DFT results

SrCeV2O8 [I-4m2] by DFT-r2SCAN => ΔE(VB1–VB2) 0.04 eV
TlRb5Cl6 [C2/m] by r2SCAN+rVV10 => ΔE(VB1–VB2) 0.80 eV
Pb4SeBr6 [Imm2] by r2SCAN+rVV10 => ΔE(VB1–VB2) 0.00 eV
AgScSe2 [Cm] by DFT-r2SCAN => ΔE(VB1–VB2) 0.15 eV